* Ge(111), with one H on each top Ge atom, etch step (*Ge)3GeH + NF2(g) → (*Ge)3Ge• + NHF2(g) (NF2• taking H), 1.25 nm² cell: rev-vdW-DF2//r2SCAN+rVV10 (remark: not checked against measurements) reactant adsorption energy (negative if bound) -0.10 eV, E$_{rxn}$ (non-interacting products minus non-interacting reactants) -0.25 eV, E(adsorbed products) − E(separated reactants) -0.45 eV, desorption energy E$_{des}$ of the volatile product 0.20 eV
* alpha-aluminium oxide, Na-for-Al substitution, net spin moment: 2 μB for charge 0, 1 μB for charge -1: DD-r2SCAN (remark: such values missed their lab check) structural relaxation energy of the q = 0 state from the atomic positions of the q = -1 state 1.49 eV, Huang–Rhys factor S for relaxation in charge state 0 from the geometry of charge state -1 21, ħΩ (charge 0, 0/-1 configuration coordinate) 64 meV, structural relaxation energy of the q = -1 state from the atomic positions of the q = 0 state 1.67 eV, Huang–Rhys factor S for relaxation in charge state -1 from the geometry of charge state 0 22, ħΩ (charge -1, 0/-1 configuration coordinate) 69 meV
* the gas-phase protolysis MoF6 + CH3C(O)OH → Mo(CH3C(O)O)F5 + HF: ωB97X-D3(BJ) distance between the newly bonded Mo and O atoms in the first product 1.81 Å, Mo–O Mayer bond order in the first product (new bond) 1.09, Hirshfeld partial charge on the Mo atom of the first product 1.11 e, length of the new hydrogen–fluorine bond in the second reaction product 0.93 Å, Mayer bond order between the newly bonded H and F atoms in the second product 0.97
* cubic yttrium(III) oxide, complex formed by a F-for-O substitution and a Ge-for-Y substitution, net charge 0, on the yttrium lattice site with 6 Y–O bonds of 2.28 Å: r²SCAN mean QTAIM charge q(O) of 2 atoms 3.7 Å from the centre of the defect -1.46 e, QTAIM charge of a single Y atom 4.3 Å away from the defect centre 2.20 e, mean QTAIM charge q(Y) of 3 atoms 4.5 Å from the centre of the defect 2.20 e
* β-Si$_3$N$_4$(0001) with NH$_2$ and NH coverages of 6.0 and 6.0 nm⁻², etch step (*N)2(*NH)SiCl + HF(g) + H2O(g) → (*N)2SiClF···*NH2 + H2O(g) (HF adding across the Si-N back bond (to *NH), with H2O as the proton's relay), lateral cell size: 1.50 nm²: transition-state theory on r2SCAN+rVV10 (remark: this method missed its lab check on barriers) log₁₀ of the surface reaction rate constant k (s⁻¹) from the adsorbed state at 25 °C -15.2, log₁₀ of the surface reaction rate constant k (s⁻¹) from the adsorbed state at 250 °C -3.3, log₁₀ of the surface reaction rate constant k (s⁻¹) from the adsorbed state at 600 °C 3.0
* amorphous HfO$_2$ surface with 6.7 OH groups per nm², band of the O-H stretch of hydrogen-bonded OH bonded to Hf (one mode per cell) at the reacting site before the step O-H* + MoO2Cl2 → O-MoO2Cl* + HCl, slab model with a cell area of 1.2 nm²: GGA-PBEsol (remark: not checked against measurements; one small patch, and a learned potential made the glass) absolute IR intensity A per cell (E-field perpendicular to the surface) 39 km/mol
* gas-phase dissociative ionization e⁻ + InMe2(OAc) → InMe2⁺ + OAc + 2 e⁻: CCSD(T)//ωB97X-D3(BJ) (remark: not checked against measurements) thermodynamic threshold (T = 0 K) 10.56 eV
* H$_2$O$_2$-mediated cleavage of the Zr–N bond in aqueous solution (O–O bond preserved, oxidised zirconium nitride surface modelled as a ZrF$_3$-NHZr(OH)$_3$ cluster), 3 extra explicit H2O, [etchant] = 1 M, incoming ligand coordinates to the metal first: ωB97M-V/SMD//B3LYP-D4 (remark: this method missed its lab check; includes the metal's uptake of water; the metal may hold too few waters; forms with a further bridge, which can be much lower, were left out) E$_{el}$(product complex) − E$_{el}$(separated reactants) -314.2 kJ mol⁻¹
* tetragonal GaAlSb$_2$ (P-4m2), P-for-Sb substitution, atomically ordered alloy, each species in equilibrium with its pure elemental phase: r2SCAN+rVV10 with HSE06 band edges (remark: not checked against measurements) formation energy with the Fermi level at midgap -0.40 eV, stable charge state q at midgap E$_F$ 0.00 e
* zinc-blende SiGe (F-43m), Sn on Ge's site next to a vacancy of Si, an ordered alloy, charge -1, spin 1/2, about Cs symmetry, nucleus: Si with 3 Ge at 2.39 to 2.45 Å and 1 Sn at 2.73 Å, 4.29 Å from the atom with the most spin, mean of 2 alike: PBEsol on HSE06 geometries (remark: sensitive to the k-mesh) N↑ − N↓ in the atom's Voronoi cell 0.055 electrons
* a Ge dangling bond (backed by two Ge and one O) near the interface of GeO2 on Ge(001), 0.9 Å into the Ge from interface 1, total charge 0, reaction: Ge• + NH3 → Ge-NH2 + H: LC-ωPBE + transition-state theory with a kT/h prefactor (remark: one path at one site in one model; the dangling bond's spin starts on another atom; the bonds that change differ from those named; the released atom ends up bonded, not free; not checked against measurements) log10 of the ZPE-corrected forward rate constant in s⁻¹ at 125 °C -7.9, log10 of the ZPE-corrected forward rate constant in s⁻¹ at 400 °C 0.9, log10(k$_{rev}$/s⁻¹) with zero-point energy correction at 125 °C 5.8, log10(k$_{rev}$/s⁻¹) with zero-point energy correction at 400 °C 8.9
* a 3-atom Mn cluster on Si(111), with one CH3 on each top Si atom, lowest form found, unreacted with the surface: r2SCAN+rVV10 (remark: this method missed its lab check; may include a change of the surface itself; rests on an intact structure that is metastable against reacting with the surface) E$_b$/n relative to isolated gas-phase atoms (positive = bound) 0.82 eV
* AlN(10-10):F,H (F on each top Al, H on each top N), recoil ejection of Al from the surface, 23.61 eV primary knock-on atom Al, 2.45 Å deeper than the outermost atom, 4 Al–N bonds to the slab, directed along the normal toward vacuum, 0.93 nm² cell, 0 K, one simulation: r2SCAN molecular dynamics local magnetic moment in the atomic spheres of the Al at 91.17 fs 0.07 μ_B
* S substituting for Al at the coincidence interface of Al$_3$Sc(111) with N-terminated wurtzite AlN(000-1), one solute atom per 1.16 nm², with AlN strained 3.2% and 3.2% to fit a 4:13 surface-cell match at 13.9° rotation: GGA-PBEsol (remark: the same calculation in r2SCAN missed its lab check; an idealized interface, with no sites tried inside the AlN; the conductor would break within itself first; the fracture surfaces are metastable) change in ideal work of separation per segregant atom, Rice-Wang thermodynamic model, segregant on the Al$_3$Sc fracture surface (negative if embrittling) -1.27 eV
* (101)-oriented alpha-cristobalite SiO$_2$ with 4.9 Q3 Si-OH surface sites per nm², band of the Si-O stretch of OH bonded to Hf and Si (one mode per cell) at the reacting site after the step O-HfBr3* + NH3 → O-HfBr2(NH2)* + HBr (earlier: HfBr4 binds at O-H and loses Br as HBr), slab model with a cell area of 1.6 nm²: rev-vdW-DF2 (remark: the product may have lower forms) mean bond length ⟨r⟩ of the stretching bonds 1.685 Å
* *SiF$_2$(CH$_3$)$_2$ → *SiF(CH$_3$)$_2$ + *F over Pt(111): harmonic transition-state theory on optB88-vdW//rev-vdW-DF2 (remark: the same calculation in rev-vdW-DF2 missed its lab check on barriers) log10 k$_{fwd}$ (s⁻¹) at 200 °C -1.0, log10 k$_{fwd}$ (s⁻¹) at 300 °C 1.3, log10 k$_{fwd}$ (s⁻¹) at 400 °C 2.9, log10 of the backward rate constant in site⁻¹ s⁻¹ at 300 °C and unit coverages 12.0, log10 of the reactive sticking probability at 300 °C -10.1
* orthorhombic silicon carbodiimide nitride (Si$_2$CN$_4$) (Aea2), Ru-for-Si substitution: r2SCAN with HSE06 band edges (remark: less sure for a partly filled d or f shell; the host's gap may be too narrow) trap level E$_t$ − E$_v$ (+/0) 1.53 eV, trap depth E$_c$ − E$_t$ (+/0) 4.25 eV, trap level E$_t$ − E$_v$ (0/-) 2.93 eV, trap depth E$_c$ − E$_t$ (0/-) 2.84 eV
* hafnon (hafnium orthosilicate), complex formed by an Y-for-Hf substitution and an interstitial H atom, in the q = 0 charge state: r²SCAN QTAIM charge of a single Si atom 3.6 Å away from the defect centre 3.18 e
* zinc(II) oxide (ZnO), complex formed by a Na-for-Zn substitution and the O vacancy, net spin moment: 1 μB for charge 0, 0 μB for charge -1: DD-r2SCAN (remark: one charge is never the lowest (negative U)) generalized coordinate change ΔQ, charge states 0/-1 5.57 amu^½ Å, maximum atomic displacement between charge states 0 and -1 0.42 Å
* HfZrO4 (Pc), Sr on Hf's site, polar orthorhombic phase, Hf and Zr in alternate (001) planes, charge -1, spin 1/2, about C1 symmetry, nucleus: Sr with 8 O at 2.32 to 3.06 Å, part of the defect, 2.34 Å from the atom with the most spin: r2SCAN on HSE06 geometries (remark: this charge is never the stable one) ⁸⁷Sr quadrupole coupling e²Qq/h -57.2 MHz, N↑ − N↓ in the atom's Voronoi cell 0.021 electrons
* formation of BH* and hfac* from BHOC(CF$_3$)(CHC(CF$_3$)(O))* on the (100) facet of Ir, hfac: hexafluoroacetylacetonate: optB88-vdW//rev-vdW-DF2 (remark: the same calculation in rev-vdW-DF2 missed its lab check) forward activation barrier from the adsorbed reactant 0.75 eV
* Ta$_3$N$_5$ with an amorphous structure, reaction Ta-N + HBr → Ta-Br + H-N of one molecule with one Ta-N bond, one scissile bond of 1.9 Å selected for a low-lying transition state, with 6 N around the target Ta and 2 Ta around the leaving N, whose other bond is at 145° to it: PBE0-D3(BJ) on r2SCAN+rVV10 geometries (remark: a learned potential made the glass; the molecule splits at another bond first; the attacked bond doesn't fully break) calculated zone-center band gap of the reacted supercell 3.01 eV
* amorphous oxide of Ga and Zn in the atomic ratio 2:1, O atom (neighbours Zn at 1.88 Å (which has 4 O), Zn at 1.91 Å (4 O), Zn at 1.95 Å (5 O); 2.32 Å from the defect) at an O vacancy (charge 0; the missing O was bonded to 2 Ga and 2 Zn; nearest metals Ga at 1.4 Å, Ga at 1.6 Å, Zn at 2.1 Å, Zn at 2.6 Å and Ga at 3.4 Å): r2SCAN with a full core hole (remark: such values missed their lab check; a learned potential made the glass) O K-edge absorption onset shift relative to the same atom without the defect -0.83 eV, shift in the center of gravity of the O K-edge absorption relative to the same atom without the defect -0.04 eV
* tetragonal-phase (P4mm) KNbO$_3$(001) with SrO-terminated SrMoO$_3$(001) top and bottom contacts shorted together, 17 cation planes thick, ending in NbO2, cubic perovskite SrMoO3 strained to fit the film, started as one domain, polarity named as it started, planes counted from the interface that the polarization points away from: r2SCAN+rVV10 (remark: not checked against measurements; the film split into two opposed domains, so its polarization and field are only means) average Bader charge of the cations in cation plane 13 2.82 e, average Bader charge of the cations in cation plane 14 0.83 e, average Bader charge of the cations in cation plane 15 2.83 e, average Bader charge of the cations in cation plane 16 0.83 e, average Bader charge of the cations in cation plane 17 2.76 e
* gallium(III) nitride (GaN), complex formed by a Cd-for-Ga substitution and a Mg-for-Ga substitution, net spin moment: 1 μB for charge -1, 0 μB for charge -2: r²SCAN (remark: the pair isn't bound at some charges; such barriers missed their lab check, and real ones can be far lower) classical e⁻ capture barrier (CCD curve crossing, q$_{initial}$ = -1) 0.76 eV, activation barrier for capture of an electron at charge -1, Marcus model 1.34 eV, Marcus barrier height for hole trapping at the defect with charge -2 0.16 eV
* GaN (P63mc) with Hf on 1.39% of the Ga sites (6.1×10²⁰ cm⁻³), periodic array of neutral dopants, at the undoped r2SCAN lattice, no spin-orbit coupling: LAK on r2SCAN geometries (remark: not checked against measurements) number of free electrons per dopant atom 1
* cadmium(II) telluride (CdTe), B$_{i}$ diffusion, path: the lowest for long-range travel, charge +3: r²SCAN (remark: not checked against measurements) migration energy barrier 1.05 eV, activation volume for migration (positive when the barrier increases with pressure) -20.0 Å3, minimum ∂E$_m$/∂ε$_{biax}$ over orientations, (001) plane, tensile strain positive 27 meV/%, dE_m/dε for in-plane biaxial strain, (001) plane (ε > 0 in tension, max. over orientations) 36 meV/%, lowest (signed) strain coefficient of the migration energy among orientations, under uniaxial tension along [110] -11 meV/%, (∂E$_m$/∂ε)_max over orientations, uniaxial stress along [110], tension positive 38 meV/%
* hexagonal osmium (Os) (P6$_3$/mmc), freestanding (0001) thin film (t = 1.08 nm), slab of 5 atomic layers, ordered H adlayer (7.7 atoms/nm²) on the top surface: RPBE on rescaled r2SCAN geometries Fermi-level DOS normalized per conductor atom 1.11 states/(eV atom)
* tetragonal Al$_2$SbAs (P-4m2), Co-for-Al substitution, ordered alloy, at the chemical-potential limit that minimizes the defect formation energy, μ_Co = -0.6 eV and μ_Al = -0.47 eV referenced to the elements: r2SCAN+rVV10 with HSE06 band edges (remark: not checked against measurements) defect formation energy of the +2 charge state for E$_F$ at the valence band edge 2.57 eV, defect formation energy of the 0 charge state for E$_F$ at the valence band edge 2.08 eV, defect formation energy of the -1 charge state for E$_F$ at the valence band edge 2.63 eV, defect formation energy of the -2 charge state for E$_F$ at the valence band edge 4.34 eV, formation energy with the Fermi level at midgap 1.97 eV
* N-on-O substitutional defect near the amorphous Al$_2$O$_3$/amorphous InGaZn$_4$O$_7$ heterointerface, 2.2 Å into the amorphous InGaZn4O7 from interface 1, at a site bonded to 4 Zn, Fermi level at the VBM of amorphous InGaZn4O7, against N2 molecules and O2 molecules: HISS (remark: one site in one model; includes a wider rearrangement of the stack; not converged with the cell's size; not checked against measurements) formation energy of the +3 charge state -0.36 eV, formation energy of the +2 charge state 1.12 eV
* amorphous InGaZnO4 (cooled at 3 K/ps), In atom (with a share of the trapped electrons; neighbours O at 2.27, 2.31 and 2.37 Å; nearest metal Zn at 3.00 Å; 2.82 Å from the defect) at interstitial H (charge -1; as a hydroxyl; nearest metals Ga at 2.3 Å, Zn at 2.4 Å, Zn at 2.5 Å, Zn at 2.6 Å and In at 2.6 Å): HSE06 on r2SCAN geometries (remark: such values missed their lab check, which had only other elements; a learned potential made the glass; it may ionize in a larger cell; metals trap two of the electrons, and in HSE06 such forms are almost never as stable as charge +1) ¹¹⁵In C_Q 187 MHz, quadrupole asymmetry parameter η 0.57
* O interstitial near the SiO$_2$–Si(110) interface, on the a-SiO$_2$ side, 4.8 Å from interface 1, bonds to Si: 2 at charge 0, 2 at charge -2: HSE (remark: one site in one model; the defect moves or rebonds away from this site) total spin moment in charge state 0 0.00 μ_B, nearest-neighbour distance of the O atom (O–Si), q = 0 1.617 Å, IAO atomic charge of O for the defect in charge state 0 -0.92 e